SnO2 [P3121], (0001) surface, 6.3 Å film by DFT (PBE) -> E_vac − E_CBM 6.3 eV [experiment: SnO2 (P42/mnm): electron affinity 4.9 eV]
(100)-oriented Ni₂InSb surface [#31], 7.7 Å thin film by AM05 -> near-Fermi-level density of states (DOS, window half-width ≈ 0.2 eV) 0.585 states/eV per atom